ordered CdTe$_{0.75}$Se$_{0.25}$ in P$\bar{4}$3m, no. 215; DFT-PBEsol; computed energy gap: 0.5 eV
Al$_{4}$Ir in C2/m, no. 12, at 10 GPa; DFT (LDA); unit-cell edge length a: 8.721 Å; b: 2.808 Å; cell length c: 6.378 Å; volumetric mass density: 7.266 g cm⁻³; avg. NN distance r$_{NN}$: 2.565 Å; mean bond length between the Ir site and its 12 nearest neighbours: 2.655 Å
In2GaSb3 in P3m1; DFT-r2SCAN (remark: doubtful); density of states within about 0.2 eV of the Fermi energy: 0.013 states/eV per atom
FNaNb$_{4}$O$_{5}$ in P4/mmm, no. 123, +2% biaxial strain in the (001) plane, other dimensions held; DFT-r2SCAN; computed energy gap: 0.0 eV
CrMnTe$_{2}$ in Imm2, no. 44; MACE-MPA-0 (machine-learned potential); bulk elastic modulus: 48 GPa
ClNi$_{3}$PSn$_{2}$ in R3m, no. 160, +2% uniaxial strain along [11-20], other dimensions held; DFT-PBE; density of states within about 0.2 eV of the Fermi energy: 0.494 states/eV per atom; strain energy E$_{s}$: 1.821 meV/atom; uniaxial stress σ (positive in tension): 1.824 GPa
Al$_{3}$In$_{3}$N$_{5}$P in P3m1, no. 156, on the lattice of Ga3Al3N5P; DFT (LDA); computed energy gap: 0.0 eV
Mg3Ge in P63/m; DFT-PBEsol; unit-cell edge length a: 6.402 Å; cell length c: 4.590 Å; volumetric mass density: 2.967 g cm⁻³; avg. NN distance r$_{NN}$: 2.787 Å
Hg6S5Se in P3m1; Stillinger-Weber (force field); shear modulus (VRH average): 23.18 GPa; Young's modulus E in the Hill approximation: 62.18 GPa; C$_{11}$: 98.20 GPa; C$_{12}$: 51.55 GPa; C$_{13}$: 46.56 GPa; C$_{33}$: 102.6 GPa
AsTi in Fm$\bar{3}$m, no. 225, -1.5% biaxial strain in the (001) plane; optB88-vdW; frequency of the lowest Γ-point optical mode (negative values denote imaginary frequencies): 244.5 cm^-1
Al2Au in I4/mcm; MACE-MPA-0 (machine-learned potential); formation energy per atom: -0.2 eV/atom [measured: Al2Au (α): formation enthalpy = -126.4 kJ/mol, or -0.4367 eV/atom]
MnNPV in Cc, no. 9, +0.8% biaxial strain in the (001) plane; DFT-PBEsol; unit-cell edge length a: 6.553 Å; b: 10.20 Å; cell length c: 5.206 Å; volumetric mass density: 5.761 g cm⁻³; avg. NN distance r$_{NN}$: 1.992 Å; shortest bond length from V to its first coordination sphere: 1.969 Å
NbS$_{6}$Sr$_{2}$Ti in P4/mmm, no. 123; PW91; formation energy per atom: -1.4 eV/atom
BiCs in P2$_{1}$/c, no. 14, +4.5% shear strain between [001] and [010]; DFT-PBE (remark: doubtful: the cell may not be fully relaxed); hole conductivity effective mass (directional harmonic mean): 0.516 m_0
HfZrCN in P4/mmm; DFT-PBEsol; C$_{13}$: 104.3 GPa; C$_{33}$: 584.4 GPa; C$_{44}$: 172.5 GPa; Poisson's ratio (Voigt–Reuss–Hill average): 0.203; longitudinal sound speed in the polycrystalline material: 7.138 km/s; polycrystalline transverse sound velocity: 4.358 km/s
ordered Ge$_{0.5}$Si$_{0.5}$O$_{2}$ in C222$_{1}$, no. 20, on the lattice of SnSiO4; WC; hole conductivity effective mass (directional harmonic mean): 2.207 m_0